Simulation summary

Compound, Space group, Case, Method, Remark, Total energy with respect to the P3m1 configuration with 33% unlike-atom pairs [meV atom⁻¹]
trigonal ordered Ga0.5Al0.5N, P3m1, P3m1 order with 50% unlike pairs, BLYP, doubtful: it includes the strain energy of another functional's geometry, -0.378